First-principles data

When a free-standing (101) film of 8 cation layers cut from non-polar orthorhombic (Pbcn) HfO2 (indexed on a 4.9 × 5.7 × 5.2 Å cell, with 2 H2O taken up on each face per 41 Å² cell) is calculated with r2SCAN+rVV10 (remark: this method missed its lab check; the bare film is only metastable), the energy change from the bare film (per H2O taken up, negative if favorable) is -1.892 eV.